Calculated properties

Calculations on a Hf(i) center in monoclinic HfO2 (charge +1, spin 1/2, about C1 symmetry, nucleus: O with 4 Hf at 2.12 to 2.23 Å, 4.66 Å from the atom with the most spin) with HSE06 yield a ¹⁷O Fermi contact term of -5.80 MHz, an anisotropic part b of the ¹⁷O hyperfine interaction (A∥ = a_iso + 2b) of -1.92 MHz, an e²qQ/h for ¹⁷O of -0.57 MHz, a η_Q of 0.85, a Voronoi spin population of the atom of 0.015 electrons and a s-projected spin magnetization within the atom's PAW sphere of 0.001 electrons. With HSE06, we obtain for Zr on Si's site next to interstitial H in alpha-quartz SiO2 (P3221) (charge 0, spin 1/2, about C1 symmetry, nucleus: O with 2 Si at 1.61 to 1.62 Å, 3.47 Å from the atom with the most spin) (remark: this charge is never the stable one) a ¹⁷O Fermi contact term of -47.4 MHz, an anisotropic part b of the ¹⁷O hyperfine interaction (A∥ = a_iso + 2b) of -2.06 MHz, an e²qQ/h for ¹⁷O of -5.48 MHz, a η_Q of 0.18, a Voronoi spin population of the atom of 0.043 electrons and a s-projected spin magnetization within the atom's PAW sphere of 0.005 electrons. Calculations on a N(i) center in α-Al2O3 (R-3c, #167) (charge +1, spin 1, about C1 symmetry, nucleus: O with 4 Al at 1.85 to 2.00 Å, 2.34 Å from the atom with the most spin) with r2SCAN on HSE06 geometries (remark: a lower, rearranged state exists; the ground state is unsure; in a test radical the isotropic part was over 25% off the all-electron value) yield a ¹⁷O Fermi contact term of -8.63 MHz and an anisotropic part b of the ¹⁷O hyperfine interaction (A∥ = a_iso + 2b) of -4.54 MHz.